{"formula": "VTa2N3", "sg": "P-6m2", "case": "neutral vanadium vacancy (Vac_{V}), simulation box of 24 atoms", "xc": "HSE06", "net spin moment of the cell [μB]": 1.782, "largest spin moment on one atom [μB]": 0.832}
{"formula": "La4H3F9", "sg": "Cm", "xc": "r2SCAN", "remark": "doubtful: the cell and its end members may not have kept one structure", "energy of mixing from LaF3 and LaH3 in the P63/mmc structure [meV/atom]": 28.51}
{"formula": "Cu5NiPt2", "sg": "Pbam", "xc": "SOGGA", "density of states within about 0.4 eV of the Fermi level [states/eV per atom]": 0.830}
{"formula": "cubic SrTiO3", "sg": "Pm-3m", "observed": "band gap 3.2 eV (bulk)", "xc": "DD-RSH-CAM", "calculated widest gap near the Fermi level [eV]": 4.418, "calculated gap between filled and empty levels [eV]": 4.418}
{"formula": "Sc6Se5S", "sg": "C2/m", "case": "(010) surface, 5.7 Å film", "xc": "HSE06", "remark": "doubtful: it includes the strain energy of another functional's geometry", "surface energy [J/m²]": 0.84}
{"formula": "MoK2Cl4Br2", "sg": "C2/m", "xc": "r2SCAN", "volume [Å³ per atom]": 28.8}
{"formula": "Cu2Ag7", "sg": "R-3", "case": "neutral copper self-interstitial (Cu_{i}), simulation box of 36 atoms", "xc": "HSE06", "remark": "doubtful", "density of states within about 0.4 eV of the Fermi level [states/eV per atom]": 0.202}
{"formula": "Ga3AlAs2Sb2", "sg": "Cmm2", "case": "Be substituting for Al, 1 in 4", "xc": "r2SCAN", "lattice constant a [Å]": 8.294, "lattice constant b [Å]": 8.297, "lattice constant c [Å]": 5.888, "mean distance from the doped site to its 4 nearest neighbours [Å]": 2.380, "change in volume per atom [%]": -1.913}